DFT results

amorphous 3:2:1 indium-gallium-zinc oxide, Zn atom (bonded to 4 O at 1.91 to 2.02 Å), defect-free, quenched sample 4 | HSE06 on r2SCAN geometries (remark: such values missed their lab check; a learned potential made the glass) | nuclear quadrupole coupling constant C_Q of ⁶⁷Zn -15.9 MHz